First-principles data

Within DFT (PBE), Ga2AlP3 [C222] (+3% biaxial strain in the (010) plane) (remark: doubtful) is found to have a CBM effective mass of 0.34 m_e. SnSi5C6 [P3m1, trigonal] (under an applied pressure of 1.5 GPa) was studied in DFT (PBE), where its CBM effective mass equals 0.41 m_e. Pb2MgS2Se [Imm2, orthorhombic] (+1.5% (100) biaxial strain) was studied in optB86b-vdW, where its CBM effective mass equals 0.24 m_e. Sn2LaCsO6 [I-42m, tetragonal] was studied in DFT (PBEsol), where its CBM effective mass equals 0.31 m_e. In4Se3S [P3m1, trigonal] was studied in DFT-LDA (remark: doubtful: the gap is so narrow that the bands may be inverted), where its CBM effective mass equals 0.05 m_e. Al2GaSc2Sb5 [Cc, monoclinic] was studied in DFT (PBEsol), where its CBM effective mass equals 0.70 m_e. Within DFT (PBEsol), MoWO6 [P4cc, tetragonal] (remark: doubtful) is found to have a CBM effective mass of 0.25 m_e. Within revPBE, SiO2 [P6322, hexagonal] is found to have a CBM effective mass of 3.76 m_e. Experiment gives SiO2 (amorphous) an electron mass of 0.5 m_e (film, tunnelling effective mass, thermally grown thin oxide, Fowler-Nordheim tunnelling).